## Cd2AsI (R3m), neutral Cd-on-As antisite, 28-atom cell
PBEsol results
average outward relaxation of the first-neighbor shell around the defect: -0.222 angstrom
maximum atomic displacement in the host lattice: 0.766 angstrom

## Mo3ReTe8 (Pmm2), neutral vacancy on the molybdenum sublattice (site 3 of 3), 24-site supercell
r²SCAN+rVV10 results
average outward relaxation of the first-neighbor shell around the defect: -0.070 angstrom
maximum atomic displacement in the host lattice: 0.230 angstrom

## delta3-molybdenum mononitride, neutral vacancy on the molybdenum sublattice (site 2 of 2), 32-site supercell
r²SCAN results
average outward relaxation of the first-neighbor shell around the defect: 0.007 angstrom
maximum atomic displacement in the host lattice: 0.123 angstrom

## Hf2SSe2Te (P3m1), neutral vacancy on the tellurium sublattice, biaxially strained by +1.2% in the (0001) plane (ordered-cell indices), supercell of 24 atoms
PBE+D3(BJ) results
average outward relaxation of the first-neighbor shell around the defect: 0.002 angstrom
maximum atomic displacement in the host lattice: 0.035 angstrom

## B-type Sc2O3 (C2/m), neutral Sc vacancy (site 1 of 3), 30-atom cell
PBE results
average outward relaxation of the first-neighbor shell around the defect: 0.161 angstrom
maximum atomic displacement in the host lattice: 0.297 angstrom

## Ge3Si3N8 (R-3m), neutral Si vacancy (4-fold site), 28-atom cell
PBE results
average outward relaxation of the first-neighbor shell around the defect: 0.190 angstrom
maximum atomic displacement in the host lattice: 0.207 angstrom

## CuAu-I Al0.5Ga0.5As, neutral vacancy on the arsenic sublattice, 32-site supercell
PBE results
average outward relaxation of the first-neighbor shell around the defect: -0.209 angstrom
maximum atomic displacement in the host lattice: 0.383 angstrom

## F4MnNi (Cmmm), neutral vacancy on the fluorine sublattice (next to 1 Mn and 2 Ni), 24-site supercell
PBEsol results
remark: not the ground state
average outward relaxation of the first-neighbor shell around the defect: 0.045 angstrom
maximum atomic displacement in the host lattice: 0.162 angstrom

## CdSe (Cmc21), neutral Se vacancy, under -0.8% of biaxial strain in the (11-20) plane, 32-atom cell
PBEsol results
average outward relaxation of the first-neighbor shell around the defect: -0.338 angstrom
maximum atomic displacement in the host lattice: 0.736 angstrom

## 1T-hafnium diselenide (P-3m1), neutral vacancy on the selenium sublattice, 27-site supercell
PBE+D3(BJ) results
average outward relaxation of the first-neighbor shell around the defect: 0.309 angstrom
maximum atomic displacement in the host lattice: 0.309 angstrom

## GaIn5N6 (P3m1), neutral vacancy on the nitrogen sublattice (site 3 of 6), 36-site supercell
PBE results
average outward relaxation of the first-neighbor shell around the defect: -0.066 angstrom
maximum atomic displacement in the host lattice: 0.091 angstrom

## δ′-niobium mononitride (P6_3/mmc), neutral vacancy on the nitrogen sublattice, 36-site supercell
PBE results
average outward relaxation of the first-neighbor shell around the defect: 0.004 angstrom
maximum atomic displacement in the host lattice: 0.032 angstrom

## C3Nb2TaV (R3m), neutral vacancy on the tantalum sublattice, 28-site supercell
PBE results
average outward relaxation of the first-neighbor shell around the defect: 0.049 angstrom
maximum atomic displacement in the host lattice: 0.098 angstrom

## ordered Zr1.5Hf1.5N4 (Imm2), neutral vacancy on the hafnium sublattice (6-fold site), 28-site supercell
PBE results
average outward relaxation of the first-neighbor shell around the defect: 0.231 angstrom
maximum atomic displacement in the host lattice: 0.241 angstrom

## CoNiSi4 (P4/mmm), neutral vacancy on the nickel sublattice, 24-site supercell
PBEsol results
average outward relaxation of the first-neighbor shell around the defect: -0.059 angstrom
maximum atomic displacement in the host lattice: 0.060 angstrom

## HfSSe3Ti (P3m1), neutral vacancy on the sulfur sublattice, 24-site supercell
PBE+D3(BJ) results
average outward relaxation of the first-neighbor shell around the defect: 0.012 angstrom
maximum atomic displacement in the host lattice: 0.034 angstrom

## AuPt3 (C2/c), neutral platinum-on-gold antisite, 32-site supercell
PBEsol results
average outward relaxation of the first-neighbor shell around the defect: -0.015 angstrom
maximum atomic displacement in the host lattice: 0.027 angstrom

## PdGa5 (I4/mcm), neutral Ga vacancy (9-fold site), 24-atom cell
PBEsol results
average outward relaxation of the first-neighbor shell around the defect: -0.070 angstrom
maximum atomic displacement in the host lattice: 0.596 angstrom

## galena (lead(II) sulfide) (Fm-3m), neutral vacancy on the sulfur sublattice, 32-site supercell
PBEsol results
average outward relaxation of the first-neighbor shell around the defect: -0.064 angstrom
maximum atomic displacement in the host lattice: 0.064 angstrom

## F4InTi (P-43m), neutral titanium-on-indium antisite, 24-site supercell
PBEsol results
average outward relaxation of the first-neighbor shell around the defect: -0.561 angstrom
maximum atomic displacement in the host lattice: 0.561 angstrom

## ordered Hf0.5Zr0.5S2 (P2/m), neutral zirconium-on-hafnium antisite, 24-site supercell
r²SCAN+D3(BJ) results
average outward relaxation of the first-neighbor shell around the defect: 0.024 angstrom
maximum atomic displacement in the host lattice: 0.025 angstrom

## PdS2 (Pbca), neutral Pd-on-S antisite, 24-atom cell
LDA results
average outward relaxation of the first-neighbor shell around the defect: -0.081 angstrom
maximum atomic displacement in the host lattice: 0.456 angstrom

## ZrTe5 (Cmcm), neutral Zr vacancy, 36-atom cell
r²SCAN+D3(BJ) results
average outward relaxation of the first-neighbor shell around the defect: -0.179 angstrom
maximum atomic displacement in the host lattice: 0.706 angstrom

## As4Ga5InP2 (Pm), neutral vacancy on the arsenic sublattice (site 1 of 4), 24-site supercell
PBEsol results
average outward relaxation of the first-neighbor shell around the defect: -0.179 angstrom
maximum atomic displacement in the host lattice: 0.752 angstrom